Compound, Space group, Functional, Remark, Total energy with respect to the Cmc21 structure [meV/atom]
SnO, Pmn21, SevenNet-l3i5 (machine-learned potential), doubtful: it includes the strain energy of another functional's geometry, -24.59
orthorhombic Na2NiO2, "Immm, no. 71", MACE-MPA-0 (machine-learned potential), -, 1.73
orthorhombic VTaO4, "Cmmm, no. 65", DFT-r2SCAN, doubtful: it includes the strain energy of another functional's geometry, -135.3